Simulation summary

Task: estimate the HSE06-D3(BJ)//r²SCAN+rVV10 result for a neutral Se atom on As's site in clean GaAs(001)-β2(2×4) (2.55 nm² cell) (remark: r2SCAN+rVV10 missed its lab check; the reference has a trapped carrier, so it depends on that one's depth).
Answer: segregation energy from the seventh atomic layer to the top atomic layer (negative if favourable) -0.66 eV and segregation energy from the seventh atomic layer to the fifth atomic layer (negative if favourable) -0.22 eV